Calculated properties

MoO<sub>3</sub> (molybdenum oxide) [P31m, No. 157] was studied in G0W0 with the Bethe-Salpeter equation (from r2SCAN), where its G0W0-BSE energy of the first direct exciton equals 3.52 eV and its calculated excitonic binding energy entering the optical bandgap equals 0.71 eV.
Within G0W0 with the Wannier-Mott model (from r2SCAN), GaAlP2 [Pmc21] (remark: with the binding by the Wannier-Mott model) is found to have a G0W0-BSE energy of the first direct exciton of 2.57 eV.
Within G0W0 with the Wannier-Mott model (from r2SCAN), antifluorite Be<sub>2</sub>C (remark: with the binding by the Wannier-Mott model) is found to have a G0W0-BSE energy of the first direct exciton of 5.52 eV.
O6 Pb1 Si2 [P-31m, No. 162] was studied in G0W0 with the Bethe-Salpeter equation (from r2SCAN), where its G0W0-BSE energy of the first direct exciton equals 3.24 eV and its calculated excitonic binding energy entering the optical bandgap equals 0.23 eV.
Th5SnO12 [Pca21] was studied in G0W0 with the Wannier-Mott model (from r2SCAN) (remark: with the binding by the Wannier-Mott model), where its G0W0-BSE energy of the first direct exciton equals 4.32 eV.
B5 Ge1 Si1 [C2, No. 5] was studied in G0W0 with the Wannier-Mott model (from r2SCAN) (remark: with the binding by the Wannier-Mott model), where its G0W0-BSE energy of the first direct exciton equals 2.71 eV.
SrHg<sub>3</sub>Ti<sub>4</sub>O<sub>12</sub> (strontium mercury titanium oxide) [C2/m, No. 12] was studied in G0W0 with the Bethe-Salpeter equation (from r2SCAN), where its G0W0-BSE energy of the first direct exciton equals 2.79 eV and its calculated excitonic binding energy entering the optical bandgap equals 0.47 eV.
NiAs2S4 [P21/c] was studied in G0W0 with the Bethe-Salpeter equation (from r2SCAN), where its G0W0-BSE energy of the first direct exciton equals 1.21 eV and its calculated excitonic binding energy entering the optical bandgap equals 0.21 eV.
Within G0W0 with the Bethe-Salpeter equation (from r2SCAN), orthorhombic perovskite BaTiO<sub>3</sub> is found to have a G0W0-BSE energy of the first direct exciton of 4.13 eV and a calculated excitonic binding energy entering the optical bandgap of 0.35 eV.
ZrMo<sub>2</sub>O<sub>8</sub> (zirconium molybdenum oxide) [C2/m, No. 12] was studied in G0W0 with the Bethe-Salpeter equation (from r2SCAN), where its G0W0-BSE energy of the first direct exciton equals 3.98 eV and its binding energy E<sub>b</sub> of the lowest singlet exciton (G₀W₀ bands) equals 1.00 eV.